Computed values

According to r²SCAN, VReS2Se2 [#187] has a calculated band gap of 0.00 eV.

According to GGA-PBEsol, ordered CuZnAs0.25P0.75 [#215] (remark: doubtful: it includes the strain energy of another functional's geometry) has a formation energy of -0.05 eV/atom.

At the GGA-PBE level, Cu3TeS3Cl [#160] (biaxial ε_∥ = +0.5%, (11-20) plane) shows an electron effective mass of 0.39 m_e.

At the GGA-PBEsol level, Ra2SrP2O8 [#166] shows a hole mass (harmonic mean over directions) of 2.389 m_e.

At the GGA-PBEsol level, Pb2HfZrO6 [P4/mmm] shows a volume of 14.0 Å³/atom.

According to PET-OMat-S (machine-learned potential), In2AlP3 [#9] has a formation energy of -0.36 eV/atom.

At the MACE-MPA-0 (machine-learned potential) level, tetragonal perovskite barium metaplumbate shows an energy relative to the Imma structure of 1.50 meV/atom.

At the DFT-LDA level, AlIn3P4 [P-43m] shows a volume of 23.5 Å³/atom.